First-principles data

Formula, Space group, Functional, Energy of mixing from Hf3Pt2Se10 and Zr3Pt2Se10 in the C2/m structure [meV/atom]
Hf2Pt2Se10Zr, #8, rev-vdW-DF2, -0.307